Computed values

Within SevenNet-l3i5 (machine-learned potential), YSc<sub>6</sub>GaN<sub>8</sub> (#6) is found to have a compression modulus of 187 GPa.